{"formula": "SiO2/GaN system (polar GaN orientations)", "case": "N atom (bonded to 3 Ga at 1.87 to 1.94 Å and 1 Ge at 2.03 Å; bonded to the added Ge; 1.6 Å into the GaN from the interface at the Ga face (0001) of GaN) at a Ga dangling bond (backed by three N) with Ge in place of the Ga (charge 0; 0.4 Å into the GaN from the interface at the Ga face (0001) of GaN) in a stack", "xc": "HSE06 ΔSCF", "remark": "atoms' shifts narrowly missed their lab check; one small model of the interface", "N 1s chemical shift relative to the same atom in the absence of the defect [eV]": -0.07}